Crystal	Space group	Functional	Result
triclinic CsMnGe<sub>2</sub>Br<sub>8</sub>	P-1	r2SCAN+U+rVV10	electron effective mass 2.10 electron masses
trigonal InNpSnCl<sub>6</sub>	P-31c	r2SCAN+U	theoretical least direct gap 2.69 eV; theoretical band gap with spin-orbit coupling 2.57 eV